First-principles data

orthorhombic PbZn4S3Se2 (Imm2, No. 44) by DFT-HSE06 → unit-cell edge length a 3.978 angstrom, unit-cell parameter b 4.023 angstrom, lattice parameter c 29.72 angstrom, calculated density 5.048 g/cm3, mean nearest-neighbour (NN) spacing 2.437 angstrom
monoclinic Lu2Mo2C3 (lutetium molybdenum carbide) (C2/m, No. 12) by DFT-r2SCAN → unit-cell edge length a 11.22 angstrom, unit-cell parameter b 3.335 angstrom, lattice parameter c 5.587 angstrom, calculated density 9.716 g/cm3, mean nearest-neighbour (NN) spacing 2.141 angstrom, conventional unit cell angle β 109.1 °
monoclinic HfMoZr4N6 (hafnium molybdenum zirconium nitride) (Pm, No. 6), uniaxial [001] strain of -1.2% by DFT-r2SCAN → unit-cell edge length a 5.579 angstrom, unit-cell parameter b 3.225 angstrom, lattice parameter c 7.738 angstrom, calculated density 8.629 g/cm3, mean nearest-neighbour (NN) spacing 2.231 angstrom, minimum first-shell distance around Zr 2.232 angstrom
rhombohedral Y3Sc3Zn2N2 (yttrium scandium zinc nitride) (R-3m, No. 166) by DFT-r2SCAN → unit-cell edge length a 6.478 angstrom, lattice parameter c 31.75 angstrom, calculated density 4.839 g/cm3, mean nearest-neighbour (NN) spacing 2.448 angstrom
Ru2Ir9Co (P4/mmm) by DFT-PBEsol → unit-cell edge length a 3.795 angstrom, lattice parameter c 11.38 angstrom, calculated density 20.18 g/cm3, mean nearest-neighbour (NN) spacing 2.670 angstrom, minimum first-shell distance around Co 2.666 angstrom, longest Co bond length in the first coordination shell 2.683 angstrom
triclinic C12H12N2Te2 (P-1, No. 2) by r2SCAN+D3(BJ) → unit-cell edge length a 6.705 angstrom, unit-cell parameter b 7.490 angstrom, lattice parameter c 7.687 angstrom, calculated density 2.311 g/cm3, mean nearest-neighbour (NN) spacing 1.218 angstrom, minimum first-shell distance around H 1.081 angstrom
monoclinic CuBiO2 (copper bismuth oxide) (P21/m, No. 11), -0.75% (001) biaxial strain by DFT-PBEsol → unit-cell edge length a 5.988 angstrom, unit-cell parameter b 3.558 angstrom, lattice parameter c 6.595 angstrom, calculated density 8.004 g/cm3, mean nearest-neighbour (NN) spacing 1.909 angstrom, minimum first-shell distance around Bi 2.187 angstrom
hexagonal AgNiS2 (silver nickel sulfide) (P63/mmc, No. 194), +0.75% (0001) biaxial strain by DFT-r2SCAN → unit-cell edge length a 3.385 angstrom, lattice parameter c 14.23 angstrom, calculated density 5.425 g/cm3, mean nearest-neighbour (NN) spacing 2.308 angstrom, minimum first-shell distance around Ag 2.372 angstrom, longest Ag bond length in the first coordination shell 2.372 angstrom
monoclinic ordered Hf0.25Zr0.75N (C2/m, No. 12), uniaxial [100] strain of +1.5% by DFT-r2SCAN → unit-cell edge length a 10.88 angstrom, unit-cell parameter b 3.212 angstrom, lattice parameter c 5.581 angstrom, calculated density 8.787 g/cm3, mean nearest-neighbour (NN) spacing 2.261 angstrom, minimum first-shell distance around N 2.235 angstrom
NbMnPd6 (P4/mmm), at 10 GPa by DFT-PBEsol → unit-cell edge length a 3.833 angstrom, lattice parameter c 7.648 angstrom, calculated density 11.62 g/cm3, mean nearest-neighbour (NN) spacing 2.703 angstrom, average Nb-site bond length (12 nearest neighbors) 2.704 angstrom
Ti4IrNi3 (R-3m), +0.8% biaxial strain in the (0001) plane by DFT-r2SCAN → unit-cell edge length a 4.295 angstrom, lattice parameter c 20.78 angstrom, calculated density 8.400 g/cm3, mean nearest-neighbour (NN) spacing 2.559 angstrom, minimum first-shell distance around Ir 2.659 angstrom, longest Ir bond length in the first coordination shell 2.946 angstrom
orthorhombic Hf2NbAl intermetallic (Cmcm, No. 63) by DFT-r2SCAN → unit-cell edge length a 6.356 angstrom, unit-cell parameter b 9.934 angstrom, lattice parameter c 4.889 angstrom, calculated density 10.26 g/cm3, mean nearest-neighbour (NN) spacing 2.887 angstrom, minimum first-shell distance around Hf 2.877 angstrom
triclinic C2Cl16Si6 (P-1, No. 2) by HSE06+D3 → unit-cell edge length a 8.656 angstrom, unit-cell parameter b 9.121 angstrom, lattice parameter c 9.259 angstrom, calculated density 2.010 g/cm3, mean nearest-neighbour (NN) spacing 1.987 angstrom, minimum first-shell distance around Si 1.910 angstrom
hexagonal UAgGa intermetallic (P63/mmc, No. 194) by DFT-PBEsol → unit-cell edge length a 4.804 angstrom, lattice parameter c 5.613 angstrom, calculated density 12.30 g/cm3, mean nearest-neighbour (NN) spacing 2.785 angstrom
Au2CdGeTe4 (Amm2) by DFT-r2SCAN → unit-cell edge length a 4.613 angstrom, unit-cell parameter b 8.954 angstrom, lattice parameter c 12.32 angstrom, calculated density 7.112 g/cm3, mean nearest-neighbour (NN) spacing 2.699 angstrom
cubic RbBi2 intermetallic (Fd-3m, No. 227) by DFT-PBEsol → unit-cell edge length a 9.493 angstrom, calculated density 7.819 g/cm3, mean nearest-neighbour (NN) spacing 3.549 angstrom; vs lab value: a = 9.601 Å (C15 Cu2Mg type)